the gas-phase dissociation Ru(MeCp)H → RuH + MeCp by CCSD(T)//ωB97X-D3(BJ) (remark: not checked against measurements; some of this molecule's thresholds have a large triples correction) -> bond dissociation energy at 0 K 4.11 eV